Calculated properties

According to r²SCAN+U, CrP2O7 in P21, #4 has a net magnetization of 0.20 μB/atom.